Computed values

Task: estimate the r²SCAN+rVV10 result for triclinic C12H14Cu3N16O6 [P-1].
Answer: μ0M 0.066 T

Q: What does r²SCAN shifted to the HSE06 gap give for PbAl2Sb2O7 [R32]?
A: The refractive index perpendicular to the c axis at 589 nm is 2.03 and the nc(589 nm) is 1.94.

Q: What does DFT-r2SCAN give for tetragonal MgGa2GeN4 [I-42m]?
A: The hydrostatic pressure coefficient of the energy gap is 39.8 meV/GPa, the calculated band-gap deformation potential dE_g/d ln V is -7.20 eV, the calculated direct band gap deformation potential ∂Eg,dir/∂ln V is -7.20 eV and the bulk modulus under hydrostatic loading is 181 GPa.

Task: estimate the r²SCAN+U result for Ca2PuO4 [Pbam].
Answer: magnitude of the spin contribution to the plutonium magnetic moment in the presence of SOC 3.35 μB

Q: What does r²SCAN+U give for monoclinic Sr2NiPaO6 [C2/m]?
A: The mean Ni spin moment together with the spin it induces in its surroundings is 1 μB.

Task: estimate the DFT-r2SCAN result for 4H-Au [P63/mmc].
Answer: bare conduction-electron plasma energy Ep 8.98 eV, lowest bare plasma energy over all polarisations 8.86 eV, plasmonic figure of merit −ε′/ε″ at 633 nm 3.4, solar absorptivity of the opaque material 21 %, visible light transmittance of a 10 nm film 51 % and width of the hyperbolic frequency range 0.00 eV
When Au (Fm-3m) is measured, the plasma energy is 8.6 eV (Drude fit to optical data).

Task: estimate the DFT-r2SCAN result for cubic Ti2FeCo [Fm-3m].
Answer: mean Bader effective charge QB of Ti 1.29 e, mean Bader effective charge QB of Fe -1.27 e and mean Bader effective charge QB of Co -1.30 e

Q: What does DFT-r2SCAN give for Na3Sr2PaO6 [C2/m]?
A: The calculated minimum direct band gap is 3.89 eV and the calculated electronic band gap Eg with SOC included is 3.60 eV.